Calculated properties

Task: estimate the HSE12s result for vanadium at the Hf position in CuHfZr₂ (space group #123) (1 in every 8 substituted).
Answer: density of states N(E) averaged over approximately E_F ± 0.4 eV 0.744 states/eV per atom

Q: What does DFT (LDA) give for Al₂N₂Ti₃V(11-20) (space group #156) (film thickness 4.4 Å)?
A: The electron work function is 3.83 eV.

Task: estimate the rMS-RPBEl result for BrCl₂RbSr(101) (space group #127) (film thickness 9.4 Å).
Answer: E_vac − E_VBM 6.64 eV

Task: estimate the DFT (PBEsol) result for BaBiIrO₆Sr (space group #1).
Answer: Ba₂IrBiO₆–Sr₂IrBiO₆ mixing energy (P-1 endmembers as reference) 7.583 meV/atom, polycrystalline Poisson's ratio ν (Hill average) 0.365, polycrystalline P-wave velocity 4.681 km s⁻¹, transverse elastic wave velocity in the polycrystal 2.158 km s⁻¹ and Debye temperature derived from elastic moduli 296.2 K

Q: What does DFT (PBEsol) give for vanadium at the Mn position (next to 12 Mn) in FeMn₇ (space group #225) (1 in every 28 substituted)?
A: The unit-cell edge length a is 6.935 Å, the average nearest-neighbor distance at the 12-coordinate dopant site is 2.506 Å and the volumetric strain based on volume per atom is 0.748 %.

Q: What does v2-sregTM give for a neutral Sc-on-Ga antisite (next to 5 Fe, 5 Ga and 2 Sc) in Fe₅Ga₇Sc (space group #8) (calculated in a cell of 26 atoms)?
A: The density of states N(E) averaged over approximately E_F ± 0.4 eV is 0.539 states/eV per atom, the spin polarization near the Fermi level is -12.37 %, the net spin magnetisation per cell is 18.41 μB and the max. atomic spin moment m_s is 2.349 μB.

Task: estimate the DFT (PBEsol) result for Eu at the Sr position in AsBiSr (space group #15) (1 in every 10 substituted).
Answer: unit-cell edge length a 4.495 Å, b 17.90 Å, cell length c 4.332 Å, average nearest-neighbor distance at the 10-coordinate dopant site 3.334 Å and volumetric strain based on volume per atom -0.884 %

Q: What does PET-OMAD-S (machine-learned potential) give for C₂GaPZr₄ (space group #187)?
A: The polycrystalline shear modulus in the Voigt-Reuss-Hill approximation is 92.18 GPa, the VRH Young's modulus is 226.8 GPa, the c11 is 252.3 GPa, the c12 is 88.66 GPa, the c13 is 83.87 GPa and the c33 is 245.4 GPa.

Q: What does DFT (r2SCAN) give for Cd substituting for Ti in InCoTiS3 (space group P21/m) (1 in 6)?
A: The density of states N(E) averaged over approximately E_F ± 0.4 eV is 0.291 states/eV per atom, the spin polarization near the Fermi level is -35.52 %, the net spin magnetisation per cell is 13.04 μB and the max. atomic spin moment m_s is 2.095 μB.

Q: What does EAM (force field) give for Co₃Pd₂Pt (space group #12)?
A: The lowest Γ-point phonon frequency excluding acoustic modes (imaginary reported as negative) is 92.98 cm⁻¹.

Task: estimate the hybrid DFT (HSE06) result for Ni₂Si₆Ti(10-10) (space group #164) (film thickness 12.8 Å).
Answer: calculated band gap 0.00 eV

Task: estimate the EV93 result for the (10-10) surface of YNiIn (space group P-62m) (19.1 Å film).
Answer: density of states N(E) averaged over approximately E_F ± 0.2 eV 0.830 states/eV per atom